Calculated properties

* Ga₃AlBAs₅ (space group Imm2, No. 44), beryllium at the aluminum position (Be_Al), 1 out of 5: DFT-PBEsol computed width of the largest electronic gap close to E_F 0.522 eV, computed highest occupied to lowest unoccupied eigenvalue gap 0.000 eV
* CsTlZn₂Sb₂ (space group P3̄m1, No. 164): PET-OMat-S (machine-learned potential) volume 34.1 A^3/atom
* SrAlNbO₅ (space group C2/c, No. 15), tin at the aluminum position (Sn_Al), 1 out of 4: vdW-DF-cx computed width of the largest electronic gap close to E_F 2.567 eV, computed highest occupied to lowest unoccupied eigenvalue gap 0.000 eV
* CsThS₂F (space group P2₁/m, No. 11), (100) surface, film thickness 7.9 Å: SCAN electron affinity χ 2.01 eV
* Sc₄AgZn (space group P4/mmm, No. 123), (110) surface, film thickness 6.9 Å: DFT (LDA) workfunction 3.37 eV
* InAl3PAs3 (space group P3m1), neutral Al-on-In antisite, 32-atom cell, from the pure elements: DFT-HSE06 (remark: doubtful: it includes the strain energy of another functional's geometry) defect formation enthalpy ΔH_f -0.83 eV
* MnCoGe (space group P6₃/mmc, No. 194), (101̄0) surface, film thickness 3.5 Å: DFT (LDA) (remark: doubtful: it includes the strain energy of another functional's geometry) γ_surf 2.46 J/m^2
* KSnFI₂ (space group P2₁/m, No. 11): r2SCAN+D3(BJ) computed width of the largest electronic gap close to E_F 2.963 eV, computed highest occupied to lowest unoccupied eigenvalue gap 2.963 eV
* Zr₄N₃ (space group P1̄, No. 2), carbon at the nitrogen position (C_N) (site 1 of 2), 1 out of 12: SevenNet-l3i5 (machine-learned potential) substitution energy 1.66 eV
* In₅Ga₂AsSb₆ (space group Cm, No. 8), tin at the antimony position (Sn_Sb) (site 4 of 6), dopant: Sn, 16.7%: DFT-r2SCAN a 19.84 Å, lattice parameter b 4.433 Å, unit-cell edge length c 11.08 Å, volumetric strain based on volume per atom -0.208 %
* HgZn₃STe₃ (space group Amm2, No. 38), neutral zinc antisite on the mercury site (Zn_Hg), 32-atom supercell, referenced to the pure elements: DFT (LDA) defect formation enthalpy ΔH_f -0.40 eV
* Eu₂PBr (space group R3̄m, No. 166), (112̄0) surface, film thickness 4.2 Å: DFT-r2SCAN largest atomic spin magnetic moment 6.579 Bohr magnetons